[DFT (PBEsol)] CsSbTe2 [R3m]: mean atomic volume = 38.2 Å³ per atom